Computed values

## Li2Mg2TlGaO6 (space group #5)
DFT-HSE06 results
volume per atom: 9.8 Å^3/atom